Calculated properties

| crystal | system | theory | remark | result |
|---|---|---|---|---|
| Ru(cyclo-CH2CHCHCHCHCH)(C6H6) adsorbed on the Ru(10-11) surface | - | rev-vdW-DF2 | this method missed its lab check | reaction energy of formation from solid ruthenium, gaseous CH4 and gaseous H2 8.90 eV |
| CH2NC(CH2)N adspecies on the Si termination of NiSi2(111) | - | optB88-vdW//rev-vdW-DF2 | the same calculation in rev-vdW-DF2 missed its lab check | energy of formation from CH4(g), NH3(g) and H2(g) 3.93 eV |
| CH2CHCHC adsorbed on Mo(110) | - | r2SCAN+rVV10//rev-vdW-DF2 | the same calculation in rev-vdW-DF2 missed its lab check | reaction energy of formation from gaseous CH4 and gaseous H2 2.82 eV |
| CH3NH adsorbed on C49 TiSi2(021) with Si termination (a < c < b setting) | - | r2SCAN+rVV10//rev-vdW-DF2 | the same calculation in rev-vdW-DF2 missed its lab check | energy of formation from CH4(g), NH3(g) and H2(g) -0.48 eV |
| CHNH2 on W(110) | - | r2SCAN+rVV10//rev-vdW-DF2 | the same calculation in rev-vdW-DF2 missed its lab check | energy of formation from CH4(g), NH3(g) and H2(g) 0.03 eV |
| SiHSiH adsorbed on Rh(111) | - | rev-vdW-DF2 | this method missed its lab check; some starts fell apart, so it may be short-lived | reaction energy of formation from gaseous SiH4 and gaseous H2 -3.16 eV |
| an O vacancy holding two H in amorphous In-Ga-Zn oxide (In:Ga:Zn = 2:1:2) | mean over sites, Fermi level at the conduction band minimum, against ½O2 and ½H2 | HSE06 (relaxed in HSE06) | a learned potential made the glass; not checked against measurements | formation energy in charge state 0 3.86 eV |
| Ni(PF3) on the Ni/Si-terminated NiSi(010) surface (b < a < c setting) | - | r2SCAN+rVV10//rev-vdW-DF2 | the same calculation in rev-vdW-DF2 missed its lab check | formation energy relative to Ni(s), HF(g), PH3(g) and H2(g) -3.70 eV |
| interstitial Cl in amorphous In-Ga-Zn oxide (In:Ga:Zn = 1:1:2) | at a site where it rests at charge -1 as a chloride ion, with Cl bonded to Zn at 2.37 Å, In at 2.68 Å, Fermi level at the conduction band minimum, against ½Cl2 | r2SCAN | a learned potential made the glass; not checked against measurements; one site in one model | formation energy in charge state -1 -1.60 eV |
| MoO adsorbed on Mo/N-terminated β-Mo2N(001) | - | rev-vdW-DF2 | this method missed its lab check | reaction energy of formation from solid molybdenum, gaseous H2O and gaseous H2 0.34 eV |
| TiCp(NH)Cl adsorbed on N/Ti-terminated TiN(100) | - | RPBE//rev-vdW-DF2 | the same calculation in rev-vdW-DF2 missed its lab check | reaction energy of formation from solid titanium and the gases CH4, HCl, NH3 and H2 3.34 eV |
| Co(PF3)3* on Co/Si-terminated CoSi(100) | - | r2SCAN+rVV10//rev-vdW-DF2 | the same calculation in rev-vdW-DF2 missed its lab check; some starts fell apart, so it may be short-lived; the slab's lower magnetic state isn't used | formation energy relative to Co(s), HF(g), PH3(g) and H2(g) -8.31 eV |
| atomic Ir adsorbed on Ir(111) precovered with 2.9 I per nm² | 1.03 nm² cell | RPBE//rev-vdW-DF2 | the same calculation in rev-vdW-DF2 missed its lab check on clean surfaces | formation energy relative to Ir(s) 1.35 eV; E_ads − E_ads(clean surface), positive if weaker -0.37 eV |
| interstitial molecular O2 in amorphous indium zinc oxide (In:Zn = 1:1) | at a site beside a void where it rests at charge 0 as a triplet O2 molecule, with O bonded to In at 2.60 Å, and O bonded to Zn at 2.29 Å, Zn at 2.40 Å, Fermi level at the conduction band minimum, against O2 gas | DD-PBE0 | a learned potential made the glass; not checked against measurements, and a related check on crystals missed; without dispersion; one site in one model | formation energy in charge state 0 1.93 eV; formation energy in charge state -2 0.43 eV |
| CH3CH(CH2)NC(CH3)NC(CH2)CH3 on Cu(111) | - | optB88-vdW//rev-vdW-DF2 | the same calculation in rev-vdW-DF2 missed its lab check | energy of formation from CH4(g), NH3(g) and H2(g) 7.64 eV |
| interstitial Cl in amorphous In-Ga-Zn oxide (In:Ga:Zn = 4:1:1) | at a site where it rests at charge -1 as a chloride ion, with Cl bonded to Zn at 2.31 Å, Zn at 2.52 Å, In at 2.63 Å, Fermi level at the conduction band minimum, against ½Cl2 | HISS | a learned potential made the glass; not checked against measurements; one site in one model; includes a lasting rearrangement of the glass | formation energy in charge state -1 -1.71 eV |
| fluorine substituting for oxygen in amorphous indium gallium zinc oxide (In:Ga:Zn = 3:1:2) | at an O site originally bonded to In at 2.10 Å, In at 2.18 Å, In at 2.21 Å, In at 2.27 Å, Fermi level at the conduction band minimum, against ½F2 and ½O2 | DD-PBE0 | a learned potential made the glass; not checked against measurements; one site in one model; includes a lasting rearrangement of the glass | formation energy in charge state -1 1.17 eV |
| HCO* on Hf/N-terminated HfN(100) | - | RPBE//rev-vdW-DF2 | the same calculation in rev-vdW-DF2 missed its lab check; the program warned about an electronic state | energy of formation from CH4(g), H2O(g) and H2(g) 1.42 eV |
| near-interfacial Si atom occupying one C site in a stack of SiO2 on the polar planes of 4H-SiC | 3.0 Å into the 4H-SiC from interface 2, the C face, (000-1), of 4H-SiC against SiO2, at a site bonded to 4 Si, Fermi level at the VBM of 4H-SiC, against Si and graphite | HISS | one site in one model; includes a wider rearrangement of the stack; not checked against measurements | defect formation energy in charge state +2 2.83 eV |
| N2 molecule at an interstitial site in amorphous InGaZnO with an In:Ga:Zn ratio of 2:1:1 | at a site beside a void where it rests at charge 0 as an N2 molecule, with N bonded to no metal, and N bonded to Zn at 2.43 Å, Fermi level at the conduction band minimum, against N2 gas | HISS | a learned potential made the glass; not checked against measurements; without dispersion; one site in one model | formation energy in charge state 0 0.41 eV |
| atomic Si adsorbed on Si-terminated tetragonal MoSi2(112) precovered with 4.8 Si per nm² | 1.24 nm² cell | RPBE//rev-vdW-DF2 | the same calculation in rev-vdW-DF2 missed its lab check on clean surfaces; an adsorbed state may be short-lived | reaction energy of formation from gaseous SiH4 and gaseous H2 0.05 eV; E_ads − E_ads(clean surface), positive if weaker 0.03 eV |
| F interstitial in amorphous In-Zn-O (In:Zn = 1:3) | at a site where it rests at charge -1 as a fluoride ion, with F bonded to Zn at 2.00 Å, In at 2.36 Å, In at 2.47 Å, Fermi level at the conduction band minimum, against ½F2 | DD-PBE0 | a learned potential made the glass; not checked against measurements; one site in one model | formation energy in charge state -1 -3.14 eV |
| F on O's site in amorphous In-Ga oxide (In:Ga = 1:1) | at an O site originally bonded to Ga at 1.84 Å, Ga at 1.84 Å, In at 2.18 Å, Fermi level at the conduction band minimum, against ½F2 and ½O2 | HSE06 | a learned potential made the glass; not checked against measurements; one site in one model | formation energy in charge state +1 -0.30 eV; formation energy in charge state -1 1.00 eV |
| missing O atom near the interface of amorphous HfO2 with amorphous In3GaZn2O8 | 2.8 Å into the amorphous In3GaZn2O8 from interface 2, at a site bonded to 3 In + 1 Zn, Fermi level at the VBM of amorphous In3GaZn2O8, against O2 molecules | r2SCAN | one site in one model; not checked against measurements | defect formation energy in charge state +1 2.88 eV; defect formation energy in charge state 0 4.20 eV |